Sn2MoS6 in R-3, 2D form, 1-layer-thick film by rev-vdW-DF2 -> E_vac − E_F 6.2 eV